Computed values

Within HISS, V_O with SH added, near the amorphous HfO₂/amorphous In₂O₃ interface (a-In₂O₃ side of interface 1, d = 0.6 Å) (remark: one site in one model; a lower structure may be missing; the passivant doesn't stay bonded at the defect; includes a wider rearrangement of the stack; not checked against measurements) is found to have a passivation reaction energy (negative if exothermic) exchanging atoms with orthorhombic S8 and H2 molecules (Fermi level at mid-gap of amorphous In2O3) of -1.77 eV and a passivation reaction energy at the midgap Fermi level of amorphous In₂O₃, H₂S consumed and 1/2 H₂ formed (negative if exothermic) of -1.27 eV. an isolated Ru adatom at the A-type step (square microfacet) of Ru(0001), with every third edge site occupied by Bi was studied in transition-state theory on r²SCAN+rVV10 with PBEsol's prefactor (remark: this method missed its lab check on barriers; the adatom is metastable, as it's lower once it enters or rearranges the surface; functionals disagree on its spin; the slab's magnetism may be an artefact; the added element's arrangement is assumed), where its interlayer mass-transport rate per path, hopping mechanism, downward, at 25 °C equals 0.33 s⁻¹, its interlayer mass-transport rate per path, hopping mechanism, downward, at 100 °C equals 140 s⁻¹, its interlayer mass-transport rate per path, hopping mechanism, downward, at 250 °C equals 140000 s⁻¹ and its interlayer mass-transport rate per path, hopping mechanism, downward, at 400 °C equals 6.3e+06 s⁻¹. Within HSE06 on r²SCAN geometries, an O atom (bonded to 3 Ga; 1.86 Å from the defect) at interstitial H (charge -1; as a hydroxyl; nearest metals Ga at 2.5 Å, In at 2.6 Å, Ga at 2.7 Å, Ga at 3.0 Å and Ga at 3.1 Å) in amorphous ternary oxide containing indium and gallium in a mole ratio of 1 to 5 (remark: such values missed their lab check; a learned potential made the glass; metals trap two of the electrons, and in HSE06 such forms are almost never as stable as charge +1) is found to have a ¹⁷O quadrupole coupling constant (C_Q) of 4.19 MHz. Diffusion of interstitial Li in m-ZrO₂ (path: the lowest for long-range travel within one plane, charge +1) was studied in r2SCAN (remark: a rival form or path lies close; not checked against measurements), where its migration volume (positive if pressure raises the barrier) equals 1.6 Å3, its slope of migration energy vs. tensile biaxial strain in the (001) plane equals -38 meV/% and its strain derivative of the migration barrier for uniaxial stress along [100] (tensile strain positive) equals 28 meV/%.